compound & symmetry & case & functional & remark & result \\
\hline
tetragonal AlNi2Ge & No. 123 & - & WC & - & density of states within about 0.4 eV of the Fermi energy 0.393 states/eV per atom; Γ-point frequency of the computational cell's topmost phonon branch 321.7 cm-1 \\
rhombohedral NiCoGeSi3 & No. 160 & +1.6% axial strain in the [0001] direction & r2SCAN meta-GGA & without LO-TO splitting & highest Γ-point phonon frequency 368 cm-1 \\
YSbO4 & I41/amd & - & MACE-MPA-0 (machine-learned potential) & - & mean atomic volume 15.2 A^3/atom \\
Ga2Al3N5 & R3m & - & DFT (PBEsol) & - & m_e* 0.24 m_0 \\